DFT results

| formula | method | result |
|---|---|---|
| P63/mcm Ti5Si3(10-10) on Pnma Ca2Si(011) | r²SCAN+rVV10 | d_min (film–substrate) 2.68 Å; interfacial dipole 1.68 eV |
| Si0.53125Ge0.46875/Ge0.90625Sn0.09375 on Ge(001) | HSE06+SOC | conduction band offset ΔE_c (positive if lower in Si0.53125Ge0.46875) 0.317 eV; valence band offset ΔE_v (positive if lower in Ge0.90625Sn0.09375) -0.504 eV; calculated band gap of Si0.53125Ge0.46875 0.646 eV; calculated band gap of Ge0.90625Sn0.09375 0.459 eV |